| Compound | Theory | Result |
|---|---|---|
| MOF-74(Mg) with 3 out of 6 Mg atoms replaced by Mn and F on the aromatic rings | The DFT code (rVV10) | PH3 binding energy 66.2 kJ/mol; CO2 binding energy 52.9 kJ/mol; maximum cavity diameter 11.6 angstrom; pore-limiting diameter (PLD) 10 angstrom |
| MOF-74(Cd) with 3 out of 6 Cd atoms replaced by Ni and H on the aromatic rings | PBE-D4 | PH3 binding energy 92.0 kJ/mol; D_calc 1.33 g/cc; maximum cavity diameter 11.6 angstrom; pore-limiting diameter (PLD) 10 angstrom |
| MOF-74(Cd) with 2 out of 6 Cd atoms replaced by Ni and H on the aromatic rings | The DFT code (rVV10) | PH3 binding energy 76.8 kJ/mol; CO2 binding energy 43.6 kJ/mol; maximum cavity diameter 11.0 angstrom; pore-limiting diameter (PLD) 9.9 angstrom |
| MOF-74(Cd) with 3 out of 6 Cd atoms replaced by Mg and Cl on the aromatic rings | The DFT code (rVV10) | PH3 binding energy 95.9 kJ/mol; D_calc 1.42 g/cc; pore-limiting diameter (PLD) 9.0 angstrom |